{"compound": "beta-silicon nitride", "space_group": "P6₃/m, hexagonal", "system": "arsenic replacing silicon, q = -1, As relaxed off-site to a vacancy–interstitial-like geometry, no electron–phonon scattering, defect density 1e20 cm⁻³, isotropic average", "method": "HSE06 (partly with r2SCAN force constants) + T-matrix and Boltzmann transport", "remark": "the same calculation in r2SCAN missed its lab check on dopants that give free carriers; the defect's scattering is probably a little low; may not be converged in the phonon mesh; this method makes the pure crystal's conductivity far too high", "300 K thermal resistivity rise due to defects [m K/kW]": 7.3}